DFT results

## amorphous In-Ga oxide (In:Ga = 1:5), O atom (bonded to 1 In and 2 Ga; 3.41 Å from the defect) at an O vacancy holding two H (charge +2; as one H on metal and a hydroxyl; the missing O was bonded to 3 Ga; nearest metals Ga at 2.0 Å, Ga at 2.2 Å, Ga at 2.6 Å, Ga at 3.2 Å and Ga at 3.4 Å)
HSE06 on r²SCAN geometries results
remark: such values missed their lab check; a learned potential made the glass
¹⁷O C_Q: 6.15 MHz

## dissociation of adsorbed SiN into adsorbed N and adsorbed Si on the Si-terminated NbSi2(10-12) surface
harmonic transition-state theory on rev-vdW-DF2 results
remark: this method missed its lab check on barriers
log10(k_1/s⁻¹), forward step, T = 200 °C: 1.3
log10(k_1/s⁻¹), forward step, T = 300 °C: 3.3
log10(k_1/s⁻¹), forward step, T = 400 °C: 4.7